We ran DFT (PBEsol) on a Mn_Ni center (site 3 of 3) in IrCo8Ni3 (space group P3m1) (with 16.7% manganese) and found that its DOS within ~0.4 eV of EF is 1.131 states/eV per atom, its spin polarization near EF is -36.05 %, its net magnetic moment of the simulation cell (spin only) is 28.51 μB and its max. atomic spin moment ms is 1.704 μB. We ran BEEF-vdW on a (0 1 0)-oriented V5Cu surface (space group Cmmm) (18.0 Å thin film) (remark: doubtful: it includes the strain energy of another functional's geometry) and found that its surface formation energy is 2.93 J/m². We ran r2SCAN+SOC on a W_Ta center in Ta2RuCo5 (space group Cmmm) (1 of 8 replaced) (remark: doubtful: it includes the strain energy of another functional's geometry) and found that its substitution energy E_sub is 0.71 eV. We ran DFT (PBEsol) on a (0 0 1)-oriented Ra2PdO3 surface (space group Immm) (6.7 Å thin film) and found that its WF is 2.08 eV. We ran HSEsol on a neutral V_Br center in a sheet of YBr3 (cell size N_atoms = 32) (remark: doubtful: the cell's symmetry or starting geometry may have kept it from a lower structure) and found that its electron affinity (EA) is 3.31 eV. When the (110) surface of WMnFeAl (space group F-43m) (10.3 Å film) is calculated with DFT (PBEsol), the surface formation energy is 3.08 J/m². When a (0001)-oriented ZrTi6Ge4 surface (space group R-3m) (21.1 Å thin film) is calculated with PET-OMat-S (machine-learned potential), the surface formation energy is 1.67 J/m². When a Ni_Si center in wurtzite-stannite Cu2ZnSiSe4 (1 of 4 replaced) is calculated with HSE06 hybrid DFT, the calculated widest gap in the density of states around EF is 0.527 eV, the calculated energy gap between occupied and unoccupied states is 0.000 eV, the net magnetic moment of the simulation cell (spin only) is 2.002 μB and the max. atomic spin moment ms is 1.435 μB. Experiment gives undoped Cu2ZnSiSe4 (wurtz-stannite, Pmn21) a band gap of 2.15 eV (indirect, E perpendicular to c, extrapolated to 0 K).